Q: What does r2SCAN meta-GGA give for tetragonal AgBa₈ (space group I4/mmm)?
A: The shortest Ba–Ag distance is 3.80 Å and the shortest Ba–Ba distance is 4.17 Å.

Task: estimate the r2SCAN meta-GGA result for monoclinic CoSbP (space group P2₁/c).
Answer: shortest Co–P distance 2.21 Å and shortest Co–Sb distance 2.55 Å

Task: estimate the r2SCAN meta-GGA result for tetragonal Ag₃La₂ (space group I4/mmm).
Answer: shortest Ag–Ag distance 2.98 Å and shortest La–Ag distance 3.17 Å

Q: What does r2SCAN meta-GGA give for monoclinic AmCs₃F₇ (space group Cm)?
A: The shortest Am–F distance is 2.15 Å and the shortest Cs–F distance is 2.86 Å.

Task: estimate the r2SCAN+rVV10 result for monoclinic LuRbGeSe₃ (space group P2₁/m).
Answer: shortest Ge–Se distance 2.44 Å, shortest Lu–Se distance 2.76 Å and shortest Rb–Se distance 3.41 Å

Q: What does r2SCAN meta-GGA give for rhombohedral AgPd₄Mg₃ (space group R3̄m)?
A: The shortest Mg–Pd distance is 2.66 Å and the shortest Pd–Ag distance is 2.76 Å.

Q: What does r2SCAN meta-GGA give for monoclinic Y₆GeAs₂S₃ (space group C2/m)?
A: The shortest Y–Ge distance is 2.82 Å, the shortest Y–As distance is 2.84 Å and the shortest Y–S distance is 2.85 Å.

Q: What does r2SCAN meta-GGA give for monoclinic PaNa₃Ge₂S₆ (space group C2/m)?
A: The shortest Pa–S distance is 2.65 Å, the shortest Ge–S distance is 2.71 Å and the shortest Na–S distance is 2.88 Å.

Q: What does r2SCAN+rVV10 give for triclinic C₁₆H₁₆CuN₄O₈ (space group P1̄)?
A: The shortest H–O distance is 0.97 Å, the shortest N–H distance is 1.01 Å, the shortest H–C distance is 1.08 Å, the shortest C–O distance is 1.25 Å, the shortest N–C distance is 1.32 Å and the shortest N–Cu distance is 1.96 Å.

Task: estimate the r2SCAN meta-GGA result for monoclinic Au₃Ca₃Ge (space group C2/m).
Answer: shortest Au–Ge distance 2.55 Å, shortest Au–Au distance 2.82 Å and shortest Ca–Au distance 3.03 Å

Q: What does r2SCAN meta-GGA give for rhombohedral PdSe (space group R3m)?
A: The shortest Pd–Se distance is 2.54 Å.

Q: What does r2SCAN meta-GGA give for tetragonal Pd₉CoFe₂ (space group P4/mmm)?
A: The shortest Fe–Pd distance is 2.71 Å, the shortest Co–Pd distance is 2.72 Å and the shortest Pd–Pd distance is 2.72 Å.